Calculated properties

a single Ta adatom at an A step (with a square microfacet) of Ir(111) was studied in transition-state theory on PBEsol with r2SCAN+rVV10's prefactor (remark: the same calculation in r2SCAN+rVV10 missed its lab check on barriers), where its step-edge diffusion hop rate per path along the lower side of the step at 25 °C equals 2.2e-05 s⁻¹, its step-edge diffusion hop rate per path along the lower side of the step at 100 °C equals 0.062 s⁻¹, its step-edge diffusion hop rate per path along the lower side of the step at 250 °C equals 520 s⁻¹ and its step-edge diffusion hop rate per path along the lower side of the step at 400 °C equals 79000 s⁻¹.
a Cr monomer at a close-packed step on W(110) was studied in transition-state theory on RPBE with r2SCAN+rVV10's prefactor (remark: the same calculation in r2SCAN+rVV10 missed its lab check on barriers; functionals disagree on its spin), where its step-edge diffusion hop rate per path along the lower side of the step at 25 °C equals 560000 s⁻¹, its step-edge diffusion hop rate per path along the lower side of the step at 100 °C equals 1.3e+07 s⁻¹, its step-edge diffusion hop rate per path along the lower side of the step at 250 °C equals 4.3e+08 s⁻¹ and its step-edge diffusion hop rate per path along the lower side of the step at 400 °C equals 3.1e+09 s⁻¹.
Within transition-state theory on r2SCAN+rVV10, one adsorbed Al atom at an A-type step (square microfacet) of Al(111) with an alternating Al–Ag step edge (remark: this method missed its lab check on barriers; the adatom is metastable, as it's lower once it enters or rearranges the surface; the added element's arrangement is assumed) is found to have a step-edge diffusion hop rate per path along the lower side of the step at 25 °C of 210000 s⁻¹, a step-edge diffusion hop rate per path along the lower side of the step at 100 °C of 6.7e+06 s⁻¹, a step-edge diffusion hop rate per path along the lower side of the step at 250 °C of 3.4e+08 s⁻¹ and a step-edge diffusion hop rate per path along the lower side of the step at 400 °C of 3.1e+09 s⁻¹.
the isolated Mo adatom on Zr(0001) at an A step (square microfacet) was studied in transition-state theory on RPBE with PBEsol's prefactor (remark: the same calculation in r2SCAN+rVV10 missed its lab check on barriers; the slab's magnetism may be an artefact), where its step-edge diffusion hop rate per path along the lower side of the step at 25 °C equals 0.011 s⁻¹, its step-edge diffusion hop rate per path along the lower side of the step at 100 °C equals 9.1 s⁻¹, its step-edge diffusion hop rate per path along the lower side of the step at 250 °C equals 20000 s⁻¹ and its step-edge diffusion hop rate per path along the lower side of the step at 400 °C equals 1.4e+06 s⁻¹.